Ga6InSb7 [Imm2, orthorhombic] was studied in PBEsol, where its cell length a equals 4.367 Å, its length of lattice vector b equals 30.56 Å, its cell length c equals 6.163 Å, its density ρ equals 5.595 g/cm³, its avg. NN distance rNN equals 2.657 Å and its d_min(Sb–first shell) equals 2.643 Å.
Within PBE, Ag2Pd5Fe3 [C2/m, monoclinic] is found to have a cell length a of 14.00 Å, a length of lattice vector b of 3.939 Å, a cell length c of 5.510 Å and a conventional-cell β of 99.30 °.
Experiment gives RhMn (Pm-3m) a = 3.044 Å (β, CsCl type). B2 RhMn was studied in LDA, where its cell length a equals 2.954 Å, its density ρ equals 10.17 g/cm³ and its avg. NN distance rNN equals 2.558 Å.
Measurements on unstrained SiC (33R, R3m) find a = 3.08, c = 83.1 Å. Measurements on unstrained SiC (6H, P63mc) find a density of 3.21 g/cm³. 39R-SiC [R3m] (+1.5% uniaxial strain along [0001]) was studied in PBEsol, where its cell length a equals 3.077 Å, its cell length c equals 99.70 Å, its density ρ equals 3.177 g/cm³, its avg. NN distance rNN equals 1.890 Å, its d_min(Si–first shell) equals 1.889 Å and its maximum distance from Si to its first-shell neighbors equals 1.915 Å.
Within PBE+D3(BJ), MoTiS2Te2 [P-6m2, hexagonal] is found to have a cell length a of 3.401 Å, a cell length c of 12.41 Å, a density ρ of 6.184 g/cm³, an avg. NN distance rNN of 2.579 Å, a d_min(S–first shell) of 2.453 Å and a maximum distance from S to its first-shell neighbors of 2.453 Å.
Within rev-vdW-DF2, PtSnTe4 [P2/m, monoclinic] ((010) plane strained biaxially by -1%) is found to have a cell length a of 5.459 Å, a length of lattice vector b of 4.191 Å, a cell length c of 7.224 Å, a density ρ of 8.280 g/cm³, an avg. NN distance rNN of 2.783 Å and a d_min(Sn–first shell) of 2.960 Å.
Within LDA, Pb5S4Se [I4/mmm, tetragonal] (at p = 4.5 GPa) is found to have a cell length a of 4.080 Å, a cell length c of 28.84 Å, a density ρ of 8.599 g/cm³, an avg. NN distance rNN of 2.862 Å, a d_min(Pb–first shell) of 2.848 Å and a maximum distance from Pb to its first-shell neighbors of 2.949 Å.
WZrN2 [P-6m2, hexagonal] was studied in PBEsol, where its cell length a equals 3.640 Å, its cell length c equals 4.381 Å, its density ρ equals 10.01 g/cm³ and its avg. NN distance rNN equals 2.102 Å.
Sc2AlN3 [I4/mmm] (+2% uniaxial strain along [110]) was studied in PBE, where its cell length a equals 3.151 Å, its cell length c equals 13.00 Å, its density ρ equals 4.090 g/cm³, its avg. NN distance rNN equals 2.091 Å, its d_min(N–first shell) equals 2.069 Å and its maximum distance from N to its first-shell neighbors equals 2.317 Å.
As measured, AlP (cubic, F-43m) has a density of 2.4 g/cm³ (300 K). 2H-aluminum monophosphide was studied in PBE, where its cell length a equals 3.888 Å, its cell length c equals 6.382 Å, its density ρ equals 2.304 g/cm³, its avg. NN distance rNN equals 2.382 Å, its d_min(P–first shell) equals 2.382 Å and its maximum distance from P to its first-shell neighbors equals 2.392 Å.
ZnMgAsF [P3m1, trigonal] was studied in PBEsol, where its cell length a equals 4.565 Å, its cell length c equals 4.501 Å, its density ρ equals 3.753 g/cm³, its avg. NN distance rNN equals 2.149 Å, its d_min(F–first shell) equals 2.050 Å and its maximum distance from F to its first-shell neighbors equals 2.050 Å.
CdPbI4 [R-3m, rhombohedral] was studied in PBE+D3(BJ), where its cell length a equals 4.367 Å, its cell length c equals 41.89 Å, its density ρ equals 5.958 g/cm³ and its avg. NN distance rNN equals 3.122 Å.
AlInSb2 [P3m1, trigonal] ((0001) plane strained biaxially by -0.5%) was studied in PBEsol, where its cell length a equals 4.447 Å, its cell length c equals 7.382 Å, its density ρ equals 5.060 g/cm³, its avg. NN distance rNN equals 2.706 Å, its d_min(Sb–first shell) equals 2.673 Å and its maximum distance from Sb to its first-shell neighbors equals 2.820 Å.
TiSn3S8 [R-3m] (+2% uniaxial strain along [11-20]) was studied in PBEsol, where its cell length a equals 7.317 Å, its cell length c equals 17.16 Å, its density ρ equals 4.082 g/cm³, its avg. NN distance rNN equals 2.494 Å, its d_min(Ti–first shell) equals 2.439 Å and its maximum distance from Ti to its first-shell neighbors equals 2.454 Å.
Within PBEsol, GaMo4Se4S4 [Cm, monoclinic] (uniaxial [001] strain of -1.5%) is found to have a cell length a of 11.93 Å, a length of lattice vector b of 7.042 Å, a cell length c of 6.824 Å, a density ρ of 6.255 g/cm³, an avg. NN distance rNN of 2.363 Å and a d_min(Mo–first shell) of 2.321 Å.
Within PBEsol, a sheet of In2TeSe is found to have a cell length a of 4.145 Å, an avg. NN distance rNN of 2.734 Å, a thickness excluding van der Waals radii of 5.441 Å, a d_min(Te–first shell) of 2.807 Å and a maximum distance from Te to its first-shell neighbors of 2.807 Å.